Simulation summary

Os in P63/mmc, substrate-free layer, 3.02 nm thick, parallel to the (0001) plane, number of atomic layers N = 14 / RPBE on rescaled r2SCAN geometries / N(EF) 0.666 states/(eV atom)
Al3Sc in Pm-3m, substrate-free layer, 0.94 nm thick, parallel to the (111) plane, number of atomic layers N = 4 / PBEsol on rescaled r2SCAN geometries / N(EF) 0.617 states/(eV atom)
TaN in Fm-3m, randomly placed Ta vacancies, 2.9 per 100 lattice sites, or 6% of the Ta sites / PBEsol (remark: the perfect host distorts too) / N(EF) 0.31 states/(eV atom)
HfN in Fm-3m, S randomly substituted for N, c = 12.0/100 per lattice site, or 24% relative to N sites only / PBEsol / N(EF) 0.34 states/(eV atom)
W in Im-3m, randomly located boron interstitial defects (B_i), defect-to-lattice-site ratio 6.0:100 / LDA on PBEsol geometries / N(EF) 0.52 states/(eV atom)
Al3Ti in I4/mmm, chemical (antisite) disorder, tetragonal D022, degree of long-range order 0.75 on a scale from 0 for random to 1 for ordered / PBEsol / N(EF) 0.50 states/(eV atom) / per-atom energy increase over the pristine crystal 0.104 eV atom⁻¹
CuAl2 in I4/mcm, freestanding nanowire (growth direction [001], diameter 1.91 nm), 96 atoms/cell, cell formula Al64Cu32 / r2SCAN / N(EF) 0.354 states/(eV atom)
TaSi2 in P6222, randomly placed interstitial O atoms, 3.2 per 100 lattice sites / PBEsol (remark: the interstitials may not be on their most stable site) / N(EF) 0.34 states/(eV atom)
TiN in Fm-3m, randomly placed C atoms on N sites, 2.9 per 100 lattice sites, or 6% of the N sites / LDA on PBEsol geometries / N(EF) 0.38 states/(eV atom)
Au in Fm-3m, free-standing 0.47 nm diameter [100] nanowire, 4 atoms per repeat / r2SCAN / N(EF) 0.630 states/(eV atom)
Mo3Al in Pm-3n, Mo randomly substituted for Al, c = 3.1/100 per lattice site, or 12% relative to Al sites only / LDA on PBEsol geometries / N(EF) 0.49 states/(eV atom)
Mo in Im-3m, randomly placed Al atoms on Mo sites, 6.0 per 100 lattice sites / LDA on PBEsol geometries / N(EF) 0.55 states/(eV atom)
TiSi2 in Fddd, substrate-free layer, 1.24 nm thick, parallel to the (111) plane, 20-atomic-layer slab, Si termination on both sides, each truncated 0.28 Å above the underlying Si layer, axes chosen so that a < b < c / PBEsol on rescaled r2SCAN geometries (remark: partly reconstructed from the ideal cut) / N(EF) 0.463 states/(eV atom)
IrSi in Pnma, substrate-free layer, 0.42 nm thick, parallel to the (101) plane, 6 atomic planes, both surfaces ending in Ir 0.21 Å above the adjacent Si plane as cut / PBEsol + non-self-consistent spin-orbit coupling on rescaled r2SCAN geometries (remark: partly reconstructed from the ideal cut) / N(EF) 0.504 states/(eV atom)
Cu in Fm-3m, randomly located hydrogen interstitial defects (H_i), defect-to-lattice-site ratio 2.9:100 / LDA on PBEsol geometries / N(EF) 0.29 states/(eV atom)
VSi2 in P6222, V randomly substituted for Si, c = 12.2/100 per lattice site, or 18% relative to Si sites only / LDA on PBEsol geometries / N(EF) 0.60 states/(eV atom)